DFT results

Crystal & Case & Method & Remark & Si 2p core-level shift relative to the same atom in the defect-free structure [eV] & Si 2p core-level shift in the initial-state approximation, with respect to the same atom in the absence of the defect [eV] & Si 2p chemical shift due to final-state effects, relative to the same atom in the defect-free system [eV] \\
\hline
nitrided SiO2 on the polar faces of 4H-SiC & Si atom (bonded to 4 C at 1.85 to 1.91 Å; 4.8 Å from the defect's centre; 5.8 Å into the 4H-SiC from the interface at the Si face (0001) of 4H-SiC) at interstitial H (charge -1; 2.5 Å into the 4H-SiC from the interface at the Si face (0001) of 4H-SiC) in a stack & PBEsol ΔSCF on HSE06 geometries & atoms' shifts narrowly missed their lab check; one small model of the interface; the frozen core made Si's shifts 12% too large in test molecules & -0.36 & -0.36 & 0.00 \\
SiO2 on Si(111) & Si atom (bonded to 3 O at 1.62 to 1.64 Å and 1 Si at 2.45 Å; 1.3 Å from the defect's centre; 6.1 Å into the amorphous SiO2 from the interface) at an O vacancy (charge 0; 5.6 Å into the amorphous SiO2 from the interface) in a stack & PBEsol ΔSCF on HSE06 geometries & atoms' shifts narrowly missed their lab check; one small model of the interface; the frozen core made Si's shifts 12% too large in test molecules & -0.68 & -0.21 & -0.47 \\